InTe [C2/m]
functional: PBE+D3(BJ)
minimum distance from In to any other atom: 2.854 Å